{"formula": "trigonal In4NAs3", "sg": "P3m1", "case": "pressure: 4.5 GPa", "xc": "DFT-r2SCAN", "density of states within about 0.2 eV of the Fermi energy [states/eV per atom]": 0.069}
{"formula": "NbZn2Ga", "sg": "P4/mmm", "xc": "MS2", "density of states within about 0.2 eV of the Fermi energy [states/eV per atom]": 0.213, "Fermi velocity averaged over the Fermi surface [10⁵ m/s]": 7.531}
{"formula": "rhombohedral BaSrPtSi", "sg": "R3m", "case": "at the lattice parameters of BaSrPtGe", "xc": "DFT-PBEsol", "density of states within about 0.2 eV of the Fermi energy [states/eV per atom]": 0.678, "Fermi velocity averaged over the Fermi surface [10⁵ m/s]": 2.542, "unscreened plasma energy averaged over polarisation directions [eV]": 2.197, "intraband plasma frequency ωp (E ∥ ab) [eV]": 2.677, "product of resistivity and electron mean free path, averaged over directions [10⁻¹⁶ Ω m²]": 48.61, "in-plane ρλ product [10⁻¹⁶ Ω m²]": 33.81}
{"formula": "Cd3TiRh4", "sg": "P4/mmm", "xc": "r²SCAN+D3(BJ)-ATM", "density of states within about 0.2 eV of the Fermi energy [states/eV per atom]": 0.422}
{"formula": "rhombohedral BaPd2Ge", "sg": "R-3m", "xc": "DFT-PBEsol", "density of states within about 0.2 eV of the Fermi energy [states/eV per atom]": 0.599, "GH [GPa]": 22.32, "E_VRH [GPa]": 60.28, "C11 [GPa]": 125.5, "C12 [GPa]": 63.82, "C13 [GPa]": 36.95}
{"formula": "rhombohedral VInO2", "sg": "R-3m", "xc": "DFT-r2SCAN", "density of states within about 0.2 eV of the Fermi energy [states/eV per atom]": 0.520, "Fermi velocity averaged over the Fermi surface [10⁵ m/s]": 1.790, "spin polarization near the Fermi level [%]": 78.82, "highest spin moment of any atom [μ_B]": 1.553}
{"formula": "Ca2GaSn", "sg": "Amm2", "xc": "DFT-PBEsol", "density of states within about 0.2 eV of the Fermi energy [states/eV per atom]": 0.336, "Fermi velocity averaged over the Fermi surface [10⁵ m/s]": 4.288, "unscreened plasma energy averaged over polarisation directions [eV]": 2.493, "product of resistivity and electron mean free path, averaged over directions [10⁻¹⁶ Ω m²]": 38.86}
{"formula": "tetragonal TiCoSi", "sg": "P4/nmm", "case": "pressure: 15 GPa", "xc": "r²SCAN+rVV10", "density of states within about 0.2 eV of the Fermi energy [states/eV per atom]": 0.696}
{"formula": "cubic Hf2RuCu", "sg": "Fm-3m", "case": "under uniaxial strain of -0.8% in the [110] direction", "xc": "optB88-vdW", "density of states within about 0.2 eV of the Fermi energy [states/eV per atom]": 0.757, "Fermi velocity averaged over the Fermi surface [10⁵ m/s]": 3.744}
{"formula": "tetragonal YMn2Ga2C", "sg": "P4/mmm", "case": "under uniaxial strain of -1% in the [100] direction", "xc": "DFT (LDA)", "density of states within about 0.2 eV of the Fermi energy [states/eV per atom]": 0.662, "spin polarization near the Fermi level [%]": -22.59, "highest spin moment of any atom [μ_B]": 1.030}
{"formula": "tetragonal LuCoIrGe2", "sg": "I-4m2", "case": "(001)-plane biaxial strain: -0.75%", "xc": "DFT-PBEsol", "density of states within about 0.2 eV of the Fermi energy [states/eV per atom]": 0.410, "strain-induced change in total energy [meV per atom]": 1.515, "average in-plane stress (tensile positive) [GPa]": -2.048}
{"formula": "monoclinic ScNi2B2", "sg": "C2/c", "xc": "DFT-PBEsol", "density of states within about 0.2 eV of the Fermi energy [states/eV per atom]": 0.547, "GH [GPa]": 59.37, "E_VRH [GPa]": 159.4, "isotropic Poisson ratio (VRH)": 0.342, "isotropic aggregate VP [km/s]": 6.618, "transverse wave speed cT in a polycrystalline solid [km/s]": 3.242}
{"formula": "orthorhombic WRuIrRh", "sg": "Pmmm", "case": "at the lattice parameters of WRuIrCo", "xc": "DFT (LDA)", "density of states within about 0.2 eV of the Fermi energy [states/eV per atom]": 0.448, "Fermi velocity averaged over the Fermi surface [10⁵ m/s]": 6.057}
{"formula": "cubic MgZrIrNi", "sg": "F-43m", "xc": "rSCAN", "density of states within about 0.2 eV of the Fermi energy [states/eV per atom]": 0.588, "Fermi velocity averaged over the Fermi surface [10⁵ m/s]": 4.990}
{"formula": "orthorhombic Ta2NbAsP2", "sg": "Amm2", "case": "under uniaxial strain of -3% in the [001] direction", "xc": "rev-vdW-DF2", "density of states within about 0.2 eV of the Fermi energy [states/eV per atom]": 0.150, "strain-induced change in total energy [meV per atom]": 9.676, "uniaxial stress σ (positive in tension) [GPa]": -6.250}
{"formula": "tetragonal Nb4N5", "sg": "I4/m", "case": "+1.6% biaxial strain parallel to (001), zero out-of-plane strain", "xc": "DFT-r2SCAN", "density of states within about 0.2 eV of the Fermi energy [states/eV per atom]": 0.233, "strain-induced change in total energy [meV per atom]": 11.34, "average in-plane stress (tensile positive) [GPa]": 9.560}